anatase-type zirconia ((110) biaxial strain, ε_∥ = -3%, ε_⊥ = 0) was studied in PBE (remark: doubtful), where its harmonic mean of the directional hole effective masses equals 1.118 m_e. cubic CsRbAgSbCl₆ in F4̄3m was studied in TPSS, where its harmonic mean of the directional hole effective masses equals 0.422 m_e. Within r²SCAN, CdZn7O8 in Amm2 is found to have a harmonic mean of the directional hole effective masses of 0.451 m_e. Within PBEsol, trigonal Zn₆S₅Se in P3m1 is found to have a harmonic mean of the directional hole effective masses of 0.403 m_e.